Computed values

Fr2SeI4 [I4/mmm] by r²SCAN+rVV10 → E_above_hull 64 meV atom⁻¹, mass per unit volume 4.72 g cm⁻³, formation energy E_f calculated with spin–orbit coupling (SOC) -0.958 eV per atom
Na2NiVF7 [Imma] by r²SCAN+U → molecular-field ordering temperature 37 K, Curie-Weiss temperature θCW -60 K
SbTeI [C2/m] by r²SCAN+rVV10 → energy separation between the two highest valence bands 0.21 eV
Sr4MnAs4 [P42/nmc] by r²SCAN+rVV10 → formation energy per atom -1.2 eV per atom